DFT (r2SCAN) gives polar orthorhombic (Pca21) HfO2 with Sr on 6.25% of the cation sites and Mo on 6.25% of the cation sites (stress-free, one quasi-random Hf28Sr2Mo2O64 cell, uniform polarization reversal through the tetragonal structure) (remark: the same calculation in r2SCAN+rVV10 missed its lab check; real films switch at far lower fields) an intrinsic switching field from the maximum slope of the energy path, forward of 5.2 MV/cm and an E_c,int from the path's maximum slope, backward direction of 7.3 MV/cm.